Calculated properties

- zinc-blende GaAs (F4̄3m, no. 216), nearest-neighbor Be_Ga–As_Ga pair, q = +1: r²SCAN (remark: such values missed their lab check; one k-point can split like atoms by about 0.3 eV) initial-state As 3d binding-energy shift from the perfect crystal (one atom 1.4 Å from the defect's centre) 0.82 eV, initial-state As 3d binding-energy shift from the perfect crystal (one atom 2.0 Å from the defect's centre) 2.39 eV, initial-state As 3d binding-energy shift from the perfect crystal (mean over 2 atoms 3.0 Å from the defect's centre) -0.08 eV, initial-state As 3d binding-energy shift from the perfect crystal (mean over 2 atoms 3.2 Å from the defect's centre) 0.99 eV, initial-state As 3d binding-energy shift from the perfect crystal (one atom 4.0 Å from the defect's centre) -0.08 eV, initial-state As 3d binding-energy shift from the perfect crystal (one atom 4.3 Å from the defect's centre) 1.01 eV